[N12] Ti2Sn (P63/mmc), -1.2% biaxial strain in the (10-10) plane: DOS within ~0.2 eV of E_F = 0.621 states/eV per atom, strain energy per atom = 4.719 meV/atom, average of the two in-plane principal stresses (tension taken as positive) = -3.239 GPa
[LDA] Zr4BN3 (Pm-3m): DOS within ~0.2 eV of E_F = 0.323 states/eV per atom
[r2SCAN] IrCu3 (C2/m): DOS within ~0.2 eV of E_F = 0.649 states/eV per atom, mean carrier speed at the Fermi energy = 3.907 10⁵ m/s
[HSE06] ZnGa5 (Cmmm): DOS within ~0.2 eV of E_F = 0.313 states/eV per atom
[vdW-DF-cx] TiNiAgAl (F-43m): DOS within ~0.2 eV of E_F = 0.581 states/eV per atom, mean carrier speed at the Fermi energy = 2.199 10⁵ m/s
[OFR2] TiMoPdSi3 (Amm2): DOS within ~0.2 eV of E_F = 0.616 states/eV per atom
[PBEsol] Ba2HfTaO6 (P4/mmm), +1% biaxial strain in the (110) plane: DOS within ~0.2 eV of E_F = 0.232 states/eV per atom, strain energy per atom = 3.153 meV/atom, average of the two in-plane principal stresses (tension taken as positive) = 3.830 GPa
[r2SCAN] Sc2Cr2CSi2 (C2/m), at 12 GPa: DOS within ~0.2 eV of E_F = 0.318 states/eV per atom
[PBEsol] IrCuC4 (Cmmm), on the lattice of IrCuO4: DOS within ~0.2 eV of E_F = 0.416 states/eV per atom
[PBEsol] CaAuO2 (Cmmm), on the lattice of SrAuO2: DOS within ~0.2 eV of E_F = 0.064 states/eV per atom, G_H = 32.79 GPa, VRH-averaged elastic modulus E = 83.70 GPa, Poisson's ratio (Voigt–Reuss–Hill average) = 0.276, longitudinal sound velocity v_l (polycrystalline) = 3.810 km s⁻¹, v_t (polycrystal) = 2.119 km s⁻¹
[LDA] Ru2Nb2C3 (C2/m), -1% biaxial strain in the (010) plane: DOS within ~0.2 eV of E_F = 0.365 states/eV per atom
[r2SCAN+rVV10] Hf2ReS3Se3 (Cm): DOS within ~0.2 eV of E_F = 0.170 states/eV per atom
[LAK] CoPt5 (Cmmm): DOS within ~0.2 eV of E_F = 0.710 states/eV per atom, electron spin polarization in an energy window around E_F = -20.35 %, maximum atom-resolved spin moment = 2.341 Bohr magnetons
[HSE06] Mg5PdIn2 (I4/mmm), -1% biaxial strain in the (001) plane (remark: doubtful): DOS within ~0.2 eV of E_F = 0.368 states/eV per atom
[HSE06] Co2InAg3Ru4 (Amm2), on the lattice of Co2InAg3Cu4: DOS within ~0.2 eV of E_F = 0.387 states/eV per atom, electron spin polarization in an energy window around E_F = -23.00 %, maximum atom-resolved spin moment = 2.336 Bohr magnetons
[r2SCAN-L] Mn2Mo3Pt2Ni3 (P4/mmm): DOS within ~0.2 eV of E_F = 0.758 states/eV per atom, electron spin polarization in an energy window around E_F = -1.47 %, maximum atom-resolved spin moment = 3.615 Bohr magnetons